First-principles data

HfSnS2Te2 (P3m1), +0.5% (0001) biaxial strain / PBE+D3(BJ) / DOS within ~0.2 eV of E_F 0.268 states/eV per atom / energy difference ΔE with respect to the unstrained lattice 0.321 meV per atom / half-trace of the in-plane stress tensor (compression negative) 0.487 GPa
ordered NbAs0.5P0.5 (Imm2), +0.5% (001) biaxial strain / PBE (remark: doubtful) / DOS within ~0.2 eV of E_F 0.182 states/eV per atom